Computed values

formula & system & theory & maximum force opposing ejection of the O atom [eV/Å] & upward displacement of the O atom at maximum force [Å] & emission angle with respect to the normal at the moment the oxygen escapes the surface [deg] & lateral translational energy of O upon detachment from the surface [eV] & kinetic energy in the slab upon escape of the oxygen atom [eV] & maximum atomic displacement in the slab as the O atom clears the surface [Å] \\
\hline
Si0.5Ge0.5(100)-(2×1):H, one H per dimer atom, with an added O areal density of 6.5 nm⁻² & recoil ejection of O from the surface, 0 K, 1.22 nm² cell, one trajectory: O kicked outward along the normal with 11.4 eV, 1 O-Ge and 1 O-Si bonds to the surface, 1.23 Å below the topmost atom & r2SCAN molecular dynamics & 5.83 & 1.16 & 62 & 0.61 & 1.87 & 1.33 \\